DFT results

Q: What does r2SCAN give for a dilute Mn solute in YCu2 (Imma) (remark: it replaces Cu; with a chemical potential of -0.25 eV for the replaced atom)?
A: The heat of solution from its element is 0.42 eV.

Q: What does r2SCAN with HSE06 band edges give for a nitrogen-site vacancy in SrMg2N2 (P-3m1) (remark: further charges may be stable)?
A: The unpaired electrons (charge +3) is 0.00, the unpaired electrons (charge +2) is 1 and the unpaired electrons (charge +1) is 0.00.

Task: estimate the r2SCAN result for NiTe2 (Pa-3).
Answer: magnetic moment 0.00 μB/atom

Task: estimate the HSE06 result for tellurium on the indium site in In2Te2Se (Cc) (site 4a at 0.05 0.26 0.51).
Answer: transition level above valence band (+3/+2) 0.02 eV, transition level below conduction band (+3/+2) 1.67 eV, transition level above valence band (+2/+1) 0.11 eV, transition level below conduction band (+2/+1) 1.57 eV, transition level above valence band (+1/0) 0.62 eV and transition level below conduction band (+1/0) 1.06 eV

Q: What does r2SCAN give for an A15 V3Ga(111) slab (Pm-3n) (a half layer of Ga termination above 3 V)?
A: The tensile surface stress averaged over directions is 1.0 N/m.

Task: estimate the r2SCAN+rVV10 result for the (20-1) surface of Tl2Cu2Hf3Se8 (C2/m) (ending in Tl over Se, from the bulk band edges).
Answer: electron affinity 3.76 eV

Task: estimate the r2SCAN with HSE06 band edges result for B on C's site in CaC2 (I4/mmm).
Answer: transition level above valence band (+1/0) 2.54 eV and transition level below conduction band (+1/0) 0.07 eV

Task: estimate the r2SCAN with HSE06 band edges result for vanadium on the magnesium site in Mg2VN3 (Cmc21) (in the growth that favours it most) (remark: further charges may be stable).
Answer: formation energy with Fermi level at valence band top (charge +3) -3.69 eV, formation energy with Fermi level at valence band top (charge +2) -2.53 eV and formation energy with Fermi level at valence band top (charge +1) -0.90 eV

Q: What does r2SCAN give for a β-Sr2GeN2(001) slab (Ge termination above SrN)?
A: The tensile surface stress averaged over directions is 1.0 N/m.

Task: estimate the HSE06 result for Ti on Al's site in AgAlSiSe4 (I-4).
Answer: transition level above valence band (+1/0) 0.65 eV, transition level below conduction band (+1/0) 2.28 eV, transition level above valence band (0/-1) 1.97 eV and transition level below conduction band (0/-1) 0.97 eV

Q: What does r2SCAN give for a MgCdS2(001) slab (P-4m2) (a half layer of Cd termination above S)?
A: The tensile surface stress averaged over directions is -0.3 N/m.

Task: estimate the r2SCAN with HSE06 band edges result for a tungsten-for-tantalum substitution in TlTaS3 (Pnma).
Answer: zero phonon line (hole capture at charge 0) 0.73 eV, relaxation energy (hole capture at charge 0) 0.35 eV, mean phonon energy (hole capture at charge 0) 25 meV, lower bound on the Huang Rhys factor (hole capture at charge 0) 14.0, classical barrier to nonradiative capture (hole capture at charge 0) 0.11 eV and emission peak if radiative (hole capture at charge 0) 0.38 eV